Q: What does revPBE give for the (11-20) surface of WP (space group P-6m2) (6.4 Å film)?
A: The average DOS within approximately ±0.2 eV of the Fermi level is 0.582 states/eV per atom.

Q: What does LDA give for the (001) rutile tungsten(IV) oxide surface (space group No. 136) (6.7 Å film)?
A: The average DOS within approximately ±0.2 eV of the Fermi level is 0.181 states/eV per atom.

Q: What does PBE give for the (11-20) PtCoOSe surface (space group No. 160) (7.9 Å film)?
A: The average DOS within approximately ±0.2 eV of the Fermi level is 0.659 states/eV per atom.

Q: What does PBE give for the (110) α-Bi$_2$Pd surface (8.2 Å film)?
A: The average DOS within approximately ±0.2 eV of the Fermi level is 0.487 states/eV per atom.

Task: estimate the LDA result for a sheet of In$_3$Te$_4$ (space group No. 166) (2 layers).
Answer: average DOS within approximately ±0.2 eV of the Fermi level 0.212 states/eV per atom

Q: What does LDA give for the (100) D023 zirconium trialuminide surface (space group No. 139) (10.0 Å film)?
A: The average DOS within approximately ±0.2 eV of the Fermi level is 0.426 states/eV per atom.

Task: estimate the PBEsol result for the (001) surface of C49 TiSi2 (space group Cmcm) (5.4 Å film).
Answer: average DOS within approximately ±0.2 eV of the Fermi level 0.520 states/eV per atom

Task: estimate the PBEsol result for a (010) film of TiMo (about 12 Å thick ({110} on the underlying cubic axes)).
Answer: average DOS within approximately ±0.2 eV of the Fermi level 1.230 states/eV per atom